At the PBE+D3(BJ) level, ordered In0.5Ga0.5Se (R3m) shows a computed direct band gap of 0.363 eV.

According to PBEsol, monoclinic WO3 (P21/c) (+2% biaxial strain in the (001) plane, other dimensions held) (remark: doubtful) has a reciprocal of the direction-averaged inverse hole effective mass of 1.742 mₑ.

At the LDA level, Ta2NbN3 (R32) shows a lattice parameter a of 5.050 Å, a lattice parameter c of 8.559 Å, a mass per unit volume of 13.09 g cm⁻³, a mean nearest-neighbour (NN) spacing of 2.202 Å, a d_min(Nb–first shell) of 2.212 Å and a first-shell Nb bond distance (max.) of 2.212 Å.

According to PBEsol, In5N2As3 (C2) has a d_min(As–first shell) of 2.606 Å and a first-shell As bond distance (max.) of 2.644 Å.

According to PET-MAD-S 1.6 (machine-learned potential), CuAlGeSe4 (I-4) (biaxial ε∥ = -2%, (100) plane) has an E_strain of 4.156 meV atom⁻¹ and an average in-plane stress (σxx + σyy)/2 (tensile > 0) of -1.452 GPa.

According to r2SCAN, an atomically thin sheet of SnGeRhVS6 (remark: doubtful: it includes the strain energy of another functional's geometry) has an E_f of -0.51 eV/atom.

According to non-SCC DFTB (tight binding), alpha-quartz SiO2 (P3_221) (biaxial ε∥ = -3%, (0001) plane) has an E_strain of 5.652 meV atom⁻¹ and an average in-plane stress (σxx + σyy)/2 (tensile > 0) of -2.621 GPa.

At the PBE level, rhombohedral LaGaO3 (R-3c) shows a lattice parameter a of 5.595 Å, a lattice parameter c of 13.46 Å, a mass per unit volume of 7.006 g cm⁻³, a mean nearest-neighbour (NN) spacing of 2.086 Å, a d_min(La–first shell) of 2.412 Å and a first-shell La bond distance (max.) of 2.412 Å. As measured, it has a = 5.543, c = 13.437 Å (trigonal). As measured, LaGaO3 (perovskite, Pnma) has a density of 7.208 g/cm³ (from unit-cell volume).

According to PET-MAD-S 1.6 (machine-learned potential), WVO4 (I-4m2) (at 5 GPa) has a V/N of 10.1 Å3/atom.

At the PET-OMAD-S (machine-learned potential) level, RbNaCO3 (P3m1) (-1.5% uniaxial deformation along [0001]) shows a V/N of 15.6 Å3/atom.

According to rev-vdW-DF2, Sc2Ge2Te5 (P-3m1) (biaxial ε∥ = -1%, (0001) plane) has a V/N of 28.2 Å3/atom.

At the HSE06@PBE level, MgZnTe2 (P3m1) (+4.5% biaxial strain in the (11-20) plane, other dimensions held) shows a computed direct band gap of 1.715 eV.